Q: What does LAK on r2SCAN geometries give for an In atom (with a share of the trapped electrons; neighbours O at 2.14, 2.18, 2.26 and 2.28 Å; nearest metal In at 2.90 Å; 1.95 Å from the defect) at an O vacancy (charge 0; the missing O was bonded to 4 In; nearest metals In at 1.9 Å, In at 1.9 Å, In at 2.3 Å, In at 2.4 Å and In at 3.8 Å) in amorphous indium-zinc oxide (5:1 In:Zn) (remark: such values missed their lab check, which had only other elements; a learned potential made the glass; it may ionize in a larger cell; the sign means little, as η is near 1)?
A: The ¹¹⁵In NMR quadrupolar coupling parameter C_Q is -179 MHz and the electric field gradient asymmetry parameter is 0.95.

Task: estimate the LAK on r2SCAN geometries result for an In atom (bonded to 6 O at 2.05 to 2.32 Å) in amorphous indium-gallium oxide (2:1 In:Ga) (sample 5, generated by quenching, no defect introduced) (remark: such values missed their lab check, which had only other elements; a learned potential made the glass).
Answer: ¹¹⁵In NMR quadrupolar coupling parameter C_Q -257 MHz

Q: What does LAK on r2SCAN geometries give for an In atom (with a share of the trapped electrons; neighbours O at 2.16, 2.21, 2.24 and 2.25 Å; nearest metal Zn at 2.88 Å; 3.12 Å from the defect) at interstitial H (charge -1; as a hydroxyl; nearest metals Zn at 2.4 Å, Zn at 2.4 Å, In at 2.6 Å, In at 2.7 Å and Zn at 2.7 Å) in amorphous indium-zinc oxide (1:2 In:Zn) (remark: such values missed their lab check, which had only other elements; a learned potential made the glass; it may ionize in a larger cell; metals trap two of the electrons, and in HSE06 such forms are almost never as stable as charge +1; includes a lasting rearrangement of the glass; the sign means little, as η is near 1)?
A: The ¹¹⁵In NMR quadrupolar coupling parameter C_Q is 253 MHz and the electric field gradient asymmetry parameter is 0.91.

Task: estimate the LAK on r2SCAN geometries result for an In atom (bonded to 6 O; 3.82 Å from the defect) at an O vacancy holding one H (charge +1; as H on metal; the missing O was bonded to 1 In, 1 Ga and 1 Zn; nearest metals Ga at 1.8 Å, Zn at 2.0 Å, In at 2.2 Å, In at 3.3 Å and In at 3.7 Å) in amorphous In-Ga-Zn-O (In:Ga:Zn = 10:1:1) (remark: such values missed their lab check, which had only other elements; a learned potential made the glass; the structure isn't a minimum in HSE06).
Answer: ¹¹⁵In NMR quadrupolar coupling parameter C_Q 283 MHz

Task: estimate the HSE06 on r2SCAN geometries result for an In atom (bonded to 5 O; 3.58 Å from the defect) at an O vacancy (charge 0; the missing O was bonded to 2 Ga; nearest metals Ga at 1.6 Å, Ga at 1.7 Å, Ga at 2.6 Å, In at 3.3 Å and In at 3.5 Å) in amorphous indium-gallium oxide (1:2 In:Ga) (remark: such values missed their lab check, which had only other elements; a learned potential made the glass).
Answer: ¹¹⁵In NMR quadrupolar coupling parameter C_Q -210 MHz

Task: estimate the DFT-r2SCAN result for an In atom (bonded to 5 O; 3.11 Å from the defect) at an O vacancy (charge +2; the missing O was bonded to 3 In and 1 Ga; nearest metals Ga at 2.0 Å, In at 2.3 Å, In at 2.7 Å, In at 2.8 Å and In at 3.1 Å) in amorphous indium-gallium oxide (3:1 In:Ga) (remark: such values missed their lab check, which had only other elements; a learned potential made the glass).
Answer: ¹¹⁵In NMR quadrupolar coupling parameter C_Q 262 MHz and electric field gradient asymmetry parameter 0.50

Q: What does DFT-r2SCAN give for an In atom (bonded to 5 O; to 6 O without the defect; 2.51 Å from the defect) at an O vacancy (charge +2; the missing O was bonded to 4 In and 1 Zn; nearest metals Zn at 2.3 Å, In at 2.4 Å, In at 2.4 Å, In at 2.5 Å and In at 2.8 Å) in amorphous indium-zinc oxide (2:1 In:Zn) (remark: such values missed their lab check, which had only other elements; a learned potential made the glass; includes a lasting rearrangement of the glass)?
A: The ¹¹⁵In NMR quadrupolar coupling parameter C_Q is -296 MHz and the electric field gradient asymmetry parameter is 0.49.

Q: What does DFT-r2SCAN give for an In atom (bonded to 6 O; 3.53 Å from the defect) at interstitial H (charge -1; as a hydroxyl; nearest metals Zn at 2.4 Å, In at 2.6 Å, In at 2.7 Å, In at 3.0 Å and In at 3.3 Å) in amorphous In-Ga-Zn-O (In:Ga:Zn = 4:1:1) (remark: such values missed their lab check, which had only other elements; a learned potential made the glass; metals trap two of the electrons, and in HSE06 such forms are almost never as stable as charge +1; includes a lasting rearrangement of the glass)?
A: The ¹¹⁵In NMR quadrupolar coupling parameter C_Q is 177 MHz and the electric field gradient asymmetry parameter is 0.24.

Q: What does DFT-r2SCAN give for an In atom (neighbours O at 2.07, 2.08, 2.12, 2.17 and 2.21 Å; nearest metal In at 3.12 Å; 2.23 Å from the defect) at an O vacancy (charge +2; the missing O was bonded to 3 In; nearest metals In at 2.0 Å, In at 2.1 Å, In at 2.2 Å, In at 3.4 Å and In at 3.6 Å) in In2O3 (amorphous) (remark: such values missed their lab check, which had only other elements; a learned potential made the glass)?
A: The ¹¹⁵In NMR quadrupolar coupling parameter C_Q is -147 MHz and the electric field gradient asymmetry parameter is 0.20.

Task: estimate the HSE06 on r2SCAN geometries result for an In atom (neighbours O at 2.10, 2.10, 2.15, 2.17 and 2.43 Å; H at 1.87 Å; nearest metal In at 3.12 Å; 1.87 Å from the defect) at an O vacancy holding one H (charge -1; as H on metal; the missing O was bonded to 3 In; nearest metals In at 1.9 Å, In at 2.0 Å, In at 2.4 Å, In at 3.0 Å and Ga at 3.5 Å) in amorphous In-Ga-Zn-O (In:Ga:Zn = 3:2:1) (remark: such values missed their lab check, which had only other elements; a learned potential made the glass; metals trap two of the electrons, and in HSE06 such forms are almost never as stable as charge +1).
Answer: ¹¹⁵In NMR quadrupolar coupling parameter C_Q -156 MHz and electric field gradient asymmetry parameter 0.74

Q: What does DFT-r2SCAN give for an In atom (neighbours O at 2.06, 2.08, 2.16, 2.25 and 2.40 Å; nearest metal Zn at 3.23 Å; 2.36 Å from the defect) at interstitial H (charge +1; as a hydroxyl; nearest metals In at 2.4 Å, Zn at 2.4 Å, Zn at 2.5 Å, Zn at 2.6 Å and Zn at 2.7 Å) in amorphous In-Ga-Zn-O (In:Ga:Zn = 2:1:3) (remark: such values missed their lab check, which had only other elements; a learned potential made the glass)?
A: The ¹¹⁵In NMR quadrupolar coupling parameter C_Q is -222 MHz and the electric field gradient asymmetry parameter is 0.87.